First-principles data

When CCHCHCCHCC on Ru(101̄5) is calculated with rev-vdW-DF2, the smallest bond length between C of the adsorbate and Ru of the surface is 1.98 Å and the longest C-C bond length in the adsorbate is 1.45 Å.